When the reaction Zn(C2H5)2(g) + NH2* → NH(ZnC2H5)* + C2H6(g) (exchange with a surface group; the two bonds swap partners) at a surface Al atom on otherwise pristine AlN(10-10) surface (a neighbouring N bears H, 1.23 nm² cell) is calculated with r2SCAN+rVV10 (remark: its k-points omit Γ, so the gap may be too wide), the E_HOMO (slab, vs. vacuum, before reaction) is -5.49 eV, the slab LUMO energy relative to vacuum before the reaction step is -2.34 eV, the slab HOMO energy vs. vacuum after reaction (any gas-phase product removed) is -5.12 eV and the lowest unoccupied energy level of the product slab with respect to vacuum, without any gaseous by-product is -2.36 eV. When the complex formed by aluminum-site magnesium and aluminum-site magnesium in α-alumina (R-3c, No. 167) (in its lowest form at each charge) is calculated with DD-r2SCAN (remark: not checked against measurements), the Ω_rel at q = 0 is 10.1 Å³. We ran r2SCAN+rVV10 on the etch step (*Si)2(*SiH)SiF + HF(g) → (*Si)(*SiH)SiF2 + *SiH (HF breaking the Si-Si back bond; doped with P; P in place of a subsurface Si, two bonds from the site) on Si(100)-(2×1):H with one H per dimer atom (1.18 nm² cell) (remark: a state is metallic, and so sensitive to the k-mesh; for very heavy doping, and the dopant's effect is uncertain by about 0.1 eV) and found that its final-state length of the newly formed Si–F bond is 1.60 angstrom and its final-state length of the newly formed Si–H bond is 1.49 angstrom. When fluorite CoSi2 Σ5 (310)[001] symmetric tilt grain boundary with S replacing Co (1.12 solute atoms per nm²) is calculated with PBEsol (remark: not checked against measurements; a lower structure may exist; a lower, rearranged form isn't counted), the lowest segregation energy relative to the same kind of site in bulk CoSi2 (negative if bound) is -0.31 eV. When the reaction Cl(g) → Cl(surface) on Cl adsorbed on clean Pd(100), coverage 19.8 nm⁻² (1.21 nm² cell) is calculated with r2SCAN+rVV10 (remark: this method missed its lab check; a rebuilt layer, which a real surface needn't reach; its electronic state is in doubt; r2SCAN+rVV10's magnetism here may be an artefact), the integral reaction energy at this coverage, averaged from zero coverage is -2.61 eV. When one He atom in TiSi2O6 with an amorphous structure is calculated with r2SCAN+rVV10 (remark: not checked against measurements; a learned potential made the glass; in some cells counted from a lower form of the glass), the median over 5 cells of the minimum solution energy (relative to the free gas, negative if bound) is -0.04 eV and the ΔE_sol with ZPE (most stable site, relative to the free gas, < 0 if bound, median of 5 cells) is -0.03 eV. We ran LAK on r2SCAN geometries on the metal atom (of those within 4 Å) whose 1s level changes most at interstitial H (charge +1) in glassy Ga2O3 (remark: such values missed their lab check; a learned potential made the glass; some sites include a lasting rearrangement of the glass) and found that its average absolute value of e²qQ/h (C_Q) for ⁷¹Ga at 31 such sites occupied by gallium is 17.8 MHz, its lowest gallium-71 quadrupolar coupling magnitude C_Q across 31 sites where the atom is gallium is 5.9 MHz, its ⁷¹Ga nuclear quadrupole coupling constant C_Q (largest absolute value, 31 sites with Ga in that position) is 32.3 MHz, its standard deviation (1σ) of the magnitude of the ⁷¹Ga quadrupolar coupling constant C_Q over 31 sites where that atom is Ga is 7.2 MHz, its site-averaged size of the nuclear quadrupole coupling constant C_Q of ⁷¹Ga over 14 sites with 4 O neighbors is 21.2 MHz and its site-averaged size of the nuclear quadrupole coupling constant C_Q of ⁷¹Ga over 14 sites with 5 O neighbors is 15.9 MHz. We ran LAK on r2SCAN geometries on an O atom (bonded to 3 In; 3.97 Å from the defect) at interstitial H (charge -1; as a hydroxyl; nearest metals In at 2.6 Å, In at 2.7 Å, In at 2.8 Å, In at 2.8 Å and In at 2.9 Å) in glassy In2O3 (remark: such values missed their lab check; a learned potential made the glass; metals trap two of the electrons, and in HSE06 such forms are almost never as stable as charge +1; includes a lasting rearrangement of the glass) and found that its ¹⁷O quadrupole coupling C_Q (eQV_zz/h) is 3.94 MHz.